First-principles data

Q: What does HSE give for (Si2O)≡Si• + H near the interface of Al2O3/SiO2 on Si(001) (0.6 Å into the Si from interface 1, the upper (001) face of Si against SiO2) (remark: one site in one model; a lower structure may be missing; this method missed its lab check)?
A: The energy gained on binding H from an interstitial site 6.5 Å deep in the Si (positive if bound), with EF at the Si valence-band maximum is 2.01 eV, the energy gained on trapping H from an interstitial site 6.5 Å deep in the Si with EF at Si midgap is 2.78 eV and the energy cost of moving the bound H to an interstitial site 6.5 Å into the Si when the Fermi level lies at the Si conduction band minimum (CBM) is 2.59 eV.